Simulation summary

Formula, Space group, System, Method, Remark, Result
orthorhombic cobalt nickel boride CoNiB₂, Pmc2₁, -, HSE06 hybrid DFT, -, theoretical band gap 0.0 eV
wolframite-type ScTaO4, P2/c, "Ir substituting for Sc, 1 in 8", SCAN0, -, theoretical widest gap near the Fermi level 4.567 eV; theoretical gap between filled and empty levels 4.567 eV
trigonal PtSnS₂Te₂, P3m1, -, rVV10, doubtful: it relaxed to a cell whose proportions differ from the given one's by over 8%, density of states within about 0.4 eV of the Fermi level 0.422 states/eV per atom
cubic zinc oxide ZnO₂(001), Pa3̄, film thickness 9.8 Å, HSE06 hybrid DFT, -, mean distance to the nearest neighbour 1.668 Å; distance between the film's outermost nuclei 8.191 Å; shortest distance between two atoms 1.459 Å
Ta2W3Mo4, P-3m1, "(11-20) surface, 6.7 Å film", DFT (PBEsol), -, surface energy 3.4 J/m²
Mg4Au2Ag3, P-3m1, "Cd substituting for Ag (14-fold site), 1 in 12", DFT (PBEsol), -, substitution energy 0.0 eV
hexagonal intermetallic Co₂AgAl(112̄0), P6̄m2, film thickness 8.0 Å, r2SCAN meta-GGA, -, mean distance to the nearest neighbour 2.452 Å; distance between the film's outermost nuclei 7.100 Å; shortest distance between two atoms 2.361 Å
monoclinic HgRbF₂Br(110), P2₁/m, film thickness 15.6 Å, HSE06 hybrid DFT, -, theoretical smallest direct gap 3.870 eV